First-principles data

[r2SCAN on r2SCAN+rVV10 geometries] amorphous HfO2 with 6.7 F per nm², Hf atom (bonded to 4 Cl, and to 2 F of the surface) of intact adsorbed HfCl4, coverage 0.84 per nm² (remark: one small patch, and a learned potential made the glass; the surface is metastable, as it has a lower form; a bond of the surface opens): Q_Bader of Hf (ground state) = 2.50 e, atoms-in-molecules (AIM) charge on Hf with the core vacancy present and its charge counted = 2.54 e, increase in the adsorbate's Bader electron population with the core hole (an overestimate of the charge transfer) = 0.19